{"compound": "Ga2Pt2ScCa", "space_group": "P-3m1", "system": "(11-20) face, t_film = 8.7 Å", "method": "HSE12s", "E_vac − E_F [eV]": 3.8}
{"compound": "gamma-MoC", "system": "Zr incorporated on the Mo sublattice, 1 out of 18", "method": "PBEsol", "substitution energy E_sub [eV]": 0.9}
{"compound": "GaPdY", "space_group": "Pnma", "system": "(001) face, t_film = 7.5 Å", "method": "r2SCAN", "specific surface energy [J m-2]": 1.6}
{"compound": "Ge2SbTe4", "space_group": "P-1", "system": "Cl substituting for Te (5-fold site), 1 in 20", "method": "r2SCAN", "remark": "doubtful: it includes the strain energy of another functional's geometry", "substitution energy E_sub [eV]": -1.1}
{"compound": "ZrSc5N6", "space_group": "C2/m", "system": "O incorporated on the N sublattice (site 2 of 2), 1 out of 18", "method": "HSE03", "D(E) averaged from about 0.4 eV below to about 0.4 eV above E_F [states/eV per atom]": 0.147}
{"compound": "CoI2O6", "space_group": "P2_1", "system": "N incorporated on the O sublattice (site 1 of 6), 1 out of 24", "method": "PBE0", "calculated energy gap between occupied and unoccupied states [eV]": 3.118, "M_tot per cell [μB]": 13, "largest local spin magnetic moment μ_spin [μB]": 2.880}
{"compound": "TlLaSSe", "space_group": "R3m", "system": "(11-20) face, t_film = 10.7 Å", "method": "N12-SX", "ionisation energy [eV]": 4.4}
{"compound": "Sc6YSe7S", "space_group": "P1", "system": "near configuration", "method": "PBEsol", "D(E) averaged from about 0.4 eV below to about 0.4 eV above E_F [states/eV per atom]": 0.441, "pairwise interaction energy ΔE_int (positive = repulsive) [eV]": 0.242}
{"compound": "In2Ga2P3As", "space_group": "Amm2", "system": "Si substituting for In, 1 in 8", "method": "mTASK", "calculated maximum gap around the Fermi energy [eV]": 1.666, "calculated energy gap between occupied and unoccupied states [eV]": 0.000}
{"compound": "Ag4Cl3Br", "space_group": "I-42m", "system": "Te incorporated on the Cl sublattice (site 2 of 2), 1 out of 12", "method": "r2SCAN", "lattice parameter along the a axis [angstrom]": 5.943, "cell parameter along the c axis [angstrom]": 12.56, "mean dopant-site bond length (CN = 4) [angstrom]": 2.657, "lattice volume change on a per-atom basis [%]": 0.179}
{"compound": "Sc4TeSe3", "space_group": "Pmmm", "system": "neutral O interstitial, supercell size: 32 atoms, reference: pure elements", "method": "PBEsol", "formation energy E_f [eV]": -4.0}
{"compound": "GaCoSc2", "space_group": "P4/mmm", "system": "neutral Ga vacancy, supercell size: 32 atoms, reference: pure elements", "method": "r2SCAN", "formation energy E_f [eV]": 1.9}
{"compound": "Fe2Ir4GaAl", "space_group": "P4/mmm", "method": "PBEsol", "lattice parameter along the a axis [angstrom]": 4.228, "cell parameter along the c axis [angstrom]": 5.981}
{"compound": "In4Ga3Te6Se", "space_group": "P-1", "system": "neutral Te-on-Ga antisite (site 1 of 2), 28-atom cell, from the pure elements", "method": "PBEsol", "formation energy E_f [eV]": 0.7}
{"compound": "NbAlO4", "space_group": "F-43m", "system": "P incorporated on the O sublattice, 1 out of 16", "method": "DSH", "remark": "doubtful: differences from other cells or methods may come from unequal k-meshes, smearings or other settings", "largest local spin magnetic moment μ_spin [μB]": 0.366}
{"compound": "FeMnS3", "space_group": "P2_1/m", "system": "(110) face, t_film = 11.2 Å", "method": "PBEsol", "remark": "doubtful", "magnetization M [μB per atom]": 0.6}
{"compound": "Cd2HgZnS4", "space_group": "P-4m2", "system": "P substituting for S (next to 2 Cd and 2 Hg), 1 in 16", "method": "r2SCAN", "lattice parameter along the a axis [angstrom]": 4.034, "cell parameter along the c axis [angstrom]": 11.80, "mean dopant-site bond length (CN = 4) [angstrom]": 2.480, "lattice volume change on a per-atom basis [%]": -0.225}
{"compound": "ZnCa3Sr", "space_group": "Cm", "system": "(010) face, t_film = 8.2 Å", "method": "MACE-MPA-0 (machine-learned potential)", "specific surface energy [J m-2]": 0.5}
{"compound": "GaIr4Sc5", "space_group": "P4/mmm", "system": "(110) face, t_film = 6.8 Å", "method": "HSE06", "E_vac − E_F [eV]": 4.3}
{"compound": "GaIn7Se8", "space_group": "Cm", "system": "freestanding sheet, 2-layer-thick film", "method": "HSE12s+SOC", "calculated smallest valence-to-conduction band gap at the same k-point [eV]": 1.863}
{"compound": "Pt2Ru", "space_group": "I4/mmm", "system": "(001) face, t_film = 5.8 Å", "method": "HSE06", "E_vac − E_F [eV]": 5.4}
{"compound": "Ru4Os5As6", "space_group": "R3", "method": "r2SCAN", "D(E) averaged from about 0.4 eV below to about 0.4 eV above E_F [states/eV per atom]": 0.678, "E_mix (ref. Ru3As2 and Os3As2, both P-3m1) [meV/atom]": 1.653}
{"compound": "Sn4Pt4Mn3Li", "space_group": "P-43m", "method": "LDA", "D(E) averaged from about 0.4 eV below to about 0.4 eV above E_F [states/eV per atom]": 0.643, "spin polarization around the Fermi energy [%]": -23.33, "largest local spin magnetic moment μ_spin [μB]": 3.559}
{"compound": "CuIr2Sr2Si3", "space_group": "Amm2", "system": "(010) face, t_film = 10.5 Å", "method": "r2SCAN", "average nearest-neighbour interatomic distance [angstrom]": 2.554, "slab thickness between the outermost nuclei [angstrom]": 9.154, "shortest interatomic distance [angstrom]": 2.329}
{"compound": "Sc3PTe", "space_group": "P21/m", "system": "(010) surface, 7.8 Å film", "method": "PBEsol", "D(E) averaged from about 0.2 eV below to about 0.2 eV above E_F [states/eV per atom]": 1.060}
{"compound": "Zn4ScCa", "space_group": "F-43m", "system": "Ag incorporated on the Zn sublattice, 1 out of 16", "method": "r2SCAN", "D(E) averaged from about 0.4 eV below to about 0.4 eV above E_F [states/eV per atom]": 0.501}
{"compound": "scheelite-type VYO4", "system": "(101) face, t_film = 4.6 Å", "method": "HSE06", "calculated band gap E_g [eV]": 5.1, "experimental value": "bulk VYO4 (I41/amd): band gap = 3.8 eV"}
{"compound": "Ba2LaTaO6", "space_group": "R-3", "system": "Ca substituting for La, 1 in 4", "method": "PBEsol", "M_tot per cell [μB]": 1, "largest local spin magnetic moment μ_spin [μB]": 0.067}
{"compound": "SnK2SeTe", "space_group": "P2_1/m", "method": "r2SCAN+rVV10", "calculated maximum gap around the Fermi energy [eV]": 1.047, "calculated energy gap between occupied and unoccupied states [eV]": 1.047}
{"compound": "MnKO4", "system": "(001) slab, thickness: approx. 11 Å", "method": "HSE06", "calculated band gap E_g [eV]": 3.2}
{"compound": "HgZn6S5Se2", "space_group": "Cm", "system": "N substituting for S (site 1 of 5), 1 in 15", "method": "HSE06", "substitution energy E_sub [eV]": 3.9}
{"compound": "Ga4NP2As", "space_group": "Pm", "system": "C substituting for N, 1 in 4", "method": "LDA", "remark": "doubtful: it includes the strain energy of another functional's geometry", "substitution energy E_sub [eV]": 2.1}